[r2SCAN+rVV10] bare Cu(111) surface, reaction Ru(tmm)(CO)3 → Ru(tmm)(CO)2* + CO* (Ru(tmm)(CO)3 = tricarbonyl(trimethylenemethane)ruthenium) at a full inhibitor layer of isopropanol (bound by iPrOH → C3H7O* + ½ H2; 3.4 per nm²), surface cell area 1.48 nm² (remark: the inhibitors move aside, over an unknown barrier): Bader charge of the reacting Cu atom at the transition state = 0.12 e, Bader charge of the reacting Ru atom at the transition state = 0.74 e, Bader charge of the reacting C atom at the transition state = 0.68 e